Computed values

We ran linear response in r²SCAN on In2ScSe4 [R-3m] and found that its electron-phonon mass enhancement parameter λ is 1.27.

When CuNi2Zr2 [Immm] is calculated with r2SCAN, the second-highest principal plasma energy divided by the highest is 0.66, the solar absorptivity of a planar surface is 39 %, the visible light transmittance of a film 200 nm thick is 0.00 %, the plasmonic quality factor −ε_1/ε_2 at 555 nm is 0.04, the reflectivity at 555 nm is 55 % and the difference in reflectivity between polarization directions at a wavelength of 555 nm is 9 points.